First-principles data

| formula | system | functional | remark | (+2/0) charge transition level above the VBM of amorphous ZrO2 [eV] |
|---|---|---|---|---|
| V_O near the a-ZrO2/a-SiO2 interface | 2-coordinated site (all Si) in amorphous SiO2, 2.7 Å away from interface 2 | TASK | one site in one model; not converged with the cell's size; the same calculation in HSE06 missed its lab check | 2.15 |